formula & space group & method & remark & frequency of the lowest Γ-point optical mode (negative values denote imaginary frequencies) [1/cm] \\
\hline
AlInMn & P4$_{2}$/mmc, tetragonal & HSE12s & not the ground state; doubtful & -35.32 \\